Formula	Case	Functional	Remark	Calculated gap of the cell at Γ (before the molecule comes) [eV]	Calculated gap of the cell at Γ (with the molecule beside it, before it reacts) [eV]	Calculated gap of the cell at Γ (in the product) [eV]
amorphous GeS2	reaction Ge-S + H2O → Ge-OH + H-S of one molecule with one Ge-S bond, at one 2.22 Å bond picked as typical, with the attacked Ge bonded to 4 S, and the leaving S to 2 Ge at an angle of 100° to the bond	PBE0-D3(BJ) on r²SCAN+rVV10 geometries	a learned potential made the glass	2.79	2.82	2.88
silicon-rich hydrogenated amorphous silicon nitride (SiN:H) with 13% H (modelled as Si52N56H16)	reaction Si-Si + H2O → Si-OH + H-Si of one molecule with one Si-Si bond, at one 2.58 Å bond picked as typical, with the attacked Si bonded to 3 N and 1 Si, and the leaving Si to 3 N and 1 Si at angles of 100°, 117° and 123° to the bond	PBE0-D3(BJ) on r²SCAN+rVV10 geometries	the glass is a bond-switching model	4.09	4.06	4.00